Simulation summary

hexagonal MoNiCu (space group P-6m2, no. 187), (11-20) face, 4.1-Å-thick slab by HISS → work function 4.83 eV
tetragonal Sr4Au2N (space group I4/mmm, no. 139), (100) face, 5.1-Å-thick slab by HSE06 hybrid DFT → work function 2.54 eV
trigonal TiNbCAs (space group P-3m1, no. 164), (11-20) face, 6.5-Å-thick slab by HSE06 hybrid DFT → work function 4.25 eV
tetragonal InSnBi (space group I4mm, no. 107), (100) face, 3.6-Å-thick slab by r2SCAN+SOC → work function 3.98 eV